First-principles data

[DFT-r2SCAN] m-ZrO2, Be replacing Zr (Be_Zr) (remark: this charge state isn't settled): local magnetic moment on the Be atom in charge state +1, within its PAW sphere = -0.01 μ_B
[DFT-r2SCAN] anatase TiO2 (space group I41/amd, tetragonal), Be replacing Ti (Be_Ti) (remark: the spin is unsure; this charge state isn't settled): local magnetic moment on the Be atom in charge state +4, within its PAW sphere = -0.01 μ_B, local magnetic moment on the Be atom in charge state +1, within its PAW sphere = -0.01 μ_B